compound	case	functional	result
post-reaction complex of the ligand exchange RuCl4 + Zn(C2H5)2 → Ru(C2H5)Cl3 + Zn(C2H5)Cl in the gas phase	singlet spin state	ωB97X-D3(BJ)	Ru–C bond length (additional bond between the reactants) 2.34 Å; Mayer bond order of the extra ruthenium–carbon bond connecting the two reactant fragments 0.27; Ru–H bond length (additional bond between the reactants) 1.87 Å; Mayer bond order of the extra ruthenium–hydrogen bond connecting the two reactant fragments 0.25; r(Cl-Zn) for the shorter additional inter-reactant bond 2.49 Å; Cl-Zn Mayer bond index for the shorter of the additional bonds between the reactant fragments 0.32
reactant complex of the gas-phase ligand exchange Ru(CH3)Cp(CO)2 + Al(CH3)3 → Ru(CH3)2(CO)2 + Al(CH3)2Cp	singlet spin state	ωB97X-D3(BJ)	length of the Ru–C bond that is cleaved in the reaction 2.22 Å; MBO(Ru–C) for the bond broken during the reaction 2.04; length of the Al–C bond that is cleaved in the reaction 1.97 Å; MBO(Al–C) for the bond broken during the reaction 1.08; d(Ru–C) for the bond formed by the reaction 3.84 Å; Mayer bond order of the new Ru–C bond made by the reaction 0.00
reactant complex of the gas-phase reaction Ru(C2H5)Cp(CO)2 + C6H5OH → Ru(OC6H5)Cp(CO)2 + C2H6	singlet; second reactant: a molecular model of a phenolic hydroxyl; surface modeled: an oxidised carbon mask, or a resist	ωB97X-D3(BJ)	length of the Ru–C bond that is cleaved in the reaction 2.13 Å; MBO(Ru–C) for the bond broken during the reaction 0.89; length of the H–O bond that is cleaved in the reaction 0.97 Å; MBO(H–O) for the bond broken during the reaction 0.95; d(Ru–O) for the bond formed by the reaction 4.70 Å; Mayer bond order of the new Ru–O bond made by the reaction 0.00
metathesis reaction Ru(CH3)Cl3 + Al(CH3)3 → Ru(CH3)2Cl2 + Al(CH3)2Cl in the gas phase	-	ωB97X-D3(BJ)	r(Ru–C) for the bond formed in the first product 2.01 Å; Mayer bond order (MBO) of the newly formed Ru–C bond in the first product 1.08; Hirshfeld partial charge on the Ru atom of the first product 0.53 e; length of the new aluminum–chlorine bond in the second reaction product 2.11 Å; Mayer bond order of the new Al-Cl bond in the second product 1.14; q(Al) (Hirshfeld, second product) 0.58 e
transition state of the gas-phase reaction Ru(dmpd)2 + C6H5OH → Ru(OC6H5)(dmpd) + Hdmpd	singlet path; second reactant: a molecular model of a phenolic hydroxyl; surface modeled: an oxidised carbon mask, or a resist; Hdmpd: 2,4-dimethyl-1,3-pentadiene, dmpd: 2,4-dimethylpentadienyl	ωB97X-D3(BJ)	Ru···C separation in the bond undergoing cleavage 2.15 Å; Mayer bond order of the breaking Ru–C bond 1.78; H···O separation in the bond undergoing cleavage 1.23 Å; Mayer bond order of the breaking H–O bond 0.40; d(Ru–O) of the forming bond 2.11 Å; MBO(Ru···O) for the bond being formed 0.36